First-principles data

DFT (PBEsol) predicts that Ni7Sn8 (space group P2/m, no. 10) has a near-Fermi-level density of states (DOS, window half-width ≈ 0.4 eV) of 0.418 states/eV per atom.